Relaxed structures from a DFT study of one Sr atom on free-standing monolayer 1T-PtSe2 with one Se vacancy in the upper face

They can include metastable forms and reference structures, such as a clean host or a free molecule. Learned potentials proposed many of the starting structures, and made any amorphous part.

A slab (Pt16Se31Sr), relaxed in r2SCAN+rVV10:
48
Lattice="14.737 0 0 -7.3685 12.7626 0 0 0 17" pbc="T T F"
Se -0.005 2.116 6.831
Se 3.873 2.239 6.772
Se 10.865 2.236 6.777
Se 7.366 8.288 6.772
Se -5.542 11.708 6.827
Se 5.534 11.709 6.83
Se 7.367 2.124 6.916
Se -1.853 5.311 6.883
Se 1.848 5.311 6.881
Se 5.521 5.32 6.915
Se 9.212 5.32 6.916
Se -3.698 8.507 6.882
Se -0.003 8.51 6.873
Se 3.693 8.506 6.881
Se -1.848 11.712 6.882
Se 1.842 11.711 6.883
Pt 1.836 1.065 8.099
Pt 12.902 1.059 8.112
Pt 7.364 10.64 8.099
Pt 5.522 1.073 8.223
Pt 9.212 1.072 8.224
Pt -0.003 4.246 8.18
Pt 3.688 4.25 8.222
Pt 11.046 4.248 8.224
Pt 7.367 4.255 8.227
Pt -1.848 7.445 8.201
Pt 1.842 7.445 8.2
Pt 5.532 7.444 8.222
Pt 9.2 7.444 8.223
Pt -3.698 10.643 8.179
Pt -0.003 10.64 8.201
Pt 3.69 10.642 8.18
Se 3.61 0.004 9.501
Se 11.12 0.002 9.504
Se 1.806 3.131 9.501
Se 12.927 3.131 9.504
Se -0.003 6.378 9.522
Se -1.852 9.577 9.522
Se 1.844 9.576 9.522
Se 5.56 9.633 9.501
Se 9.17 9.635 9.501
Se 5.524 3.193 9.559
Se 9.209 3.191 9.559
Se -3.673 6.39 9.56
Se 3.668 6.391 9.558
Se 7.366 6.382 9.559
Se -0.002 12.748 9.56
Sr -7.352 12.753 10.228

A slab (Pt16Se31Sr), relaxed in r2SCAN+rVV10:
48
Lattice="14.737 0 0 -7.3685 12.7626 0 0 0 17" pbc="T T F"
Sr 7.366 10.358 6.288
Se 7.366 7.772 7.533
Se 7.366 2.105 8.028
Se 3.77 2.202 8.012
Se 10.962 2.202 8.011
Se 5.491 5.218 8.001
Se 9.241 5.218 8.001
Se -1.855 5.321 8.039
Se 1.851 5.321 8.039
Se -3.685 8.524 7.956
Se -0.002 8.525 8.003
Se 3.681 8.524 7.956
Se -1.844 11.72 8.027
Se 1.839 11.719 8.027
Se -5.511 11.806 8.032
Se 5.507 11.806 8.032
Se -0.002 2.163 8.06
Pt 5.528 7.402 9.222
Pt 9.204 7.402 9.222
Pt 1.828 1.137 9.329
Pt 12.904 1.137 9.33
Pt 7.366 4.222 9.34
Pt -1.85 7.468 9.326
Pt 1.846 7.469 9.327
Pt -3.7 10.642 9.313
Pt 3.695 10.643 9.313
Pt -0.002 10.65 9.345
Pt 7.366 10.776 9.312
Pt 5.499 1.062 9.378
Pt 9.234 1.062 9.378
Pt -0.002 4.292 9.371
Pt 3.675 4.256 9.397
Pt 11.057 4.256 9.396
Se 5.619 9.581 10.523
Se 9.113 9.581 10.523
Se 7.366 6.383 10.585
Se -1.876 9.597 10.643
Se 1.872 9.597 10.643
Se 3.621 0.002 10.678
Se 7.366 -0.001 10.689
Se 11.111 0.003 10.678
Se -1.799 3.175 10.712
Se 1.795 3.175 10.713
Se 5.527 3.189 10.704
Se 9.206 3.189 10.704
Se -3.72 6.448 10.655
Se -0.002 6.434 10.666
Se 3.715 6.448 10.655

A slab (Pt16Se31Sr), relaxed in r2SCAN+rVV10:
48
Lattice="14.737 0 0 -7.3685 12.7626 0 0 0 17" pbc="T T F"
Sr 12.844 2.805 6.311
Se 10.322 2.41 7.426
Se -1.823 5.343 7.783
Se 7.233 2.134 7.933
Se 3.82 2.156 7.946
Se 1.881 5.295 7.898
Se 5.5 5.32 7.929
Se 9.1 5.395 7.859
Se 7.379 8.438 7.896
Se -3.693 8.51 7.921
Se 0.015 8.514 7.891
Se 3.698 8.504 7.893
Se 1.818 11.693 7.87
Se 5.592 11.692 7.854
Se 0.197 1.984 7.972
Se -5.469 11.697 7.991
Se -1.837 11.713 7.977
Pt 10.988 4.26 9.048
Pt 13.006 1.001 9.145
Pt 9.148 1.069 9.155
Pt 0.013 4.21 9.162
Pt 7.329 4.271 9.244
Pt -1.828 7.44 9.204
Pt 1.858 7.437 9.216
Pt 0.022 10.622 9.248
Pt 7.41 10.64 9.192
Pt 3.702 10.658 9.168
Pt 1.946 0.994 9.317
Pt 3.673 4.234 9.29
Pt 5.534 7.481 9.252
Pt 9.199 7.456 9.26
Pt -3.654 10.607 9.292
Pt 5.524 1.045 9.357
Se 11.124 0.077 10.383
Se 12.844 3.107 10.365
Se 9.228 3.213 10.467
Se 0.005 6.324 10.504
Se 11.081 6.304 10.504
Se 1.888 9.57 10.533
Se 5.549 9.653 10.526
Se 1.802 3.163 10.589
Se 5.525 3.205 10.635
Se 3.683 6.399 10.571
Se 7.36 6.397 10.583
Se -1.802 9.501 10.572
Se -5.539 9.609 10.602
Se 0.074 12.733 10.605
Se -3.692 12.687 10.689

A slab (Pt16Se31Sr), relaxed in r2SCAN+rVV10:
48
Lattice="14.737 0 0 -7.3685 12.7626 0 0 0 17" pbc="T T F"
Sr 14.734 0.001 6.289
Se 3.881 2.243 7.89
Se 10.852 2.243 7.89
Se 7.366 8.28 7.89
Se 7.366 2.132 8.025
Se -0.002 2.204 8.03
Se -1.848 5.336 8.05
Se 1.844 5.336 8.05
Se 5.528 5.317 8.025
Se 9.205 5.317 8.026
Se -3.674 8.498 8.05
Se -5.463 11.663 8.03
Se -1.828 11.695 8.05
Se 5.458 11.662 8.03
Se -0.002 8.509 8.055
Se 3.669 8.498 8.05
Se 1.824 11.695 8.05
Pt 1.837 1.063 9.248
Pt 12.897 1.063 9.247
Pt 7.367 10.641 9.247
Pt 5.521 1.071 9.352
Pt 9.212 1.071 9.353
Pt 3.686 4.249 9.352
Pt 11.047 4.249 9.353
Pt -0.002 4.288 9.375
Pt 7.366 4.255 9.353
Pt -1.844 7.446 9.389
Pt 1.84 7.446 9.389
Pt 5.531 7.446 9.353
Pt 9.201 7.446 9.353
Pt -3.658 10.62 9.375
Pt -0.002 10.636 9.389
Pt 3.653 10.62 9.376
Se 3.611 0.035 10.638
Se 11.122 0.035 10.639
Se 1.834 3.114 10.638
Se 12.899 3.114 10.638
Se 5.589 9.618 10.639
Se 9.144 9.618 10.638
Se 7.366 0.008 10.706
Se 5.522 3.191 10.674
Se 9.21 3.191 10.675
Se -0.002 6.372 10.711
Se 3.688 6.379 10.706
Se 7.366 6.384 10.675
Se 11.045 6.379 10.706
Se -1.854 9.579 10.711
Se 1.849 9.578 10.711

A slab (Pt16Se31Sr), relaxed in r2SCAN+rVV10:
48
Lattice="14.737 0 0 -7.3685 12.7626 0 0 0 17" pbc="T T F"
Se -5.019 11.954 6.393
Se 5.015 11.954 6.393
Se -0.002 2.164 6.656
Se 3.845 2.235 6.696
Se 10.887 2.235 6.696
Se 7.366 8.258 6.742
Se 7.366 2.154 6.801
Se -1.868 5.357 6.787
Se 1.863 5.357 6.787
Se -3.713 8.508 6.846
Se -0.002 8.535 6.833
Se 3.709 8.508 6.846
Se -1.849 11.686 6.842
Se 1.845 11.686 6.842
Se 5.544 5.366 6.858
Se 9.189 5.366 6.858
Pt 1.871 1.137 7.893
Pt 12.862 1.137 7.893
Sr 7.366 11.06 7.895
Pt 5.503 1.076 8.128
Pt 9.23 1.076 8.128
Pt -0.002 4.268 8.051
Pt 3.686 4.26 8.126
Pt 11.047 4.26 8.126
Pt -3.727 10.672 8.129
Pt 3.723 10.672 8.129
Pt 7.366 4.26 8.162
Pt 5.508 7.426 8.226
Pt 9.225 7.426 8.226
Pt -1.847 7.457 8.152
Pt 1.843 7.458 8.152
Pt -0.002 10.656 8.17
Se 3.579 0.061 9.393
Se 11.154 0.061 9.393
Se -1.787 3.118 9.354
Se 1.782 3.118 9.354
Se -0.002 6.369 9.447
Se 7.366 0.022 9.479
Se 5.51 3.184 9.464
Se 9.223 3.184 9.464
Se -3.634 6.354 9.516
Se 3.63 6.354 9.516
Se 7.366 6.369 9.536
Se -1.878 9.572 9.516
Se 1.874 9.572 9.516
Se -5.267 9.424 9.718
Se 5.262 9.424 9.718
Pt 7.366 9.922 10.607

A slab (Pt16Se31Sr), relaxed in r2SCAN+rVV10:
48
Lattice="14.737 0 0 -7.3685 12.7626 0 0 0 17" pbc="T T F"
Se -0.002 2.115 6.858
Se 3.872 2.276 6.854
Se 10.86 2.276 6.854
Se 7.366 2.192 6.992
Se -1.867 5.353 6.96
Se 1.862 5.353 6.96
Se -0.002 8.523 6.978
Se -1.909 11.727 6.981
Se 1.905 11.728 6.98
Se 5.575 5.425 7.089
Se 9.158 5.425 7.089
Se -3.735 8.522 7.127
Se 3.731 8.522 7.127
Se -5.557 11.675 7.105
Se 5.552 11.675 7.104
Se 7.366 8.818 7.683
Pt 1.932 1.116 8.088
Pt 12.801 1.117 8.087
Pt -0.002 4.248 8.218
Pt 5.519 1.105 8.303
Pt 9.214 1.105 8.303
Pt 3.691 4.287 8.31
Pt 11.042 4.287 8.31
Pt -1.83 7.454 8.336
Pt 1.826 7.454 8.336
Pt -0.002 10.67 8.269
Pt 7.366 4.283 8.39
Pt -3.684 10.651 8.421
Pt 3.68 10.652 8.421
Pt 5.47 7.445 8.567
Pt 9.262 7.445 8.567
Se 1.818 3.149 9.517
Se 12.915 3.149 9.517
Se 7.366 0.014 9.622
Se 3.64 0.082 9.611
Se 11.093 0.082 9.611
Se -0.002 6.344 9.62
Se 5.509 3.201 9.667
Se 9.223 3.201 9.667
Se -3.585 6.324 9.724
Se 3.581 6.324 9.723
Se -1.767 9.595 9.657
Se 1.763 9.596 9.656
Sr 7.364 12.394 9.833
Se 7.366 6.321 9.86
Pt 7.367 9.582 9.984
Se -5.007 9.398 10.146
Se 5.003 9.399 10.146
